Computed values

| Compound | Case | Method | Remark | Shortest edge of the pseudocubic cell [Å] | Middle edge of the pseudocubic cell [Å] | Longest edge of the pseudocubic cell [Å] |
|---|---|---|---|---|---|---|
| polar Pca2₁ orthorhombic ZrO<sub>2</sub> | epitaxially strained to the (001) plane of the polar phase at -2% biaxial strain, in its own lowest-energy orientation | DFT-PBEsol | not checked against measurements | 4.950 | 5.152 | 5.274 |